r²SCAN+rVV10 run on O vacancy at the 180° domain boundary on the (100) plane in polar Pca2₁ ZrO2, reversed tetragonal distortion with in-register polar layers, q = 0, site (0.25, 0.25, 0.25) of the nonpolar parent cell, 4-coordinated O site, 51 Å² of wall per defect (remark: not checked against measurements) finished: binding energy of the defect to the domain wall, positive for attraction = 0.108 eV, defect energy offset between the two domains, magnitude = 0.004 eV
r²SCAN on r²SCAN+rVV10 geometries run on wurtzite ZnO with Ca replacing Zn at the 180° domain wall on (21-30), IDB* inversion domain boundary, kinks every 2½ unit cells, wall step by motion of these kinks, defect charge 0, 1 defect per 89 Å² of wall (remark: not checked against measurements) finished: binding energy of the defect to the domain wall, positive for attraction = 0.090 eV, defect energy offset between the two domains, magnitude = 0.000 eV